Simulation summary

HISS run on Mg on Ga's site near the interface of amorphous Al2O3 on amorphous InGa3Zn2O8, 2.3 Å into the amorphous InGa3Zn2O8 from interface 1 (remark: one site in one model; shallow levels aren't counted) finished: stable charge with the Fermi level at the VBM of amorphous InGa3Zn2O8 = 0.00 e, stable charge with the Fermi level at the CBM of amorphous InGa3Zn2O8 = -1 e
HSE06 run on Mg on Ga's site near the interface of amorphous HfO2 on amorphous InGa3Zn2O8, 2.9 Å into the amorphous InGa3Zn2O8 from interface 1 (remark: one site in one model; shallow levels aren't counted) finished: stable charge with the Fermi level at the VBM of amorphous InGa3Zn2O8 = 1 e, stable charge with the Fermi level at the CBM of amorphous InGa3Zn2O8 = -1 e